First-principles data

Task: estimate the DFT-PBEsol result for Mn3Ir (P63/mmc).
Answer: mean density of states in a window of roughly ±0.2 eV centred on E<sub>F</sub> 1.069 states/eV per atom

Task: estimate the PBEsol+SOC result for a 2D sheet of TiReSe<sub>4</sub>.
Answer: mean density of states in a window of roughly ±0.2 eV centred on E<sub>F</sub> 0.406 states/eV per atom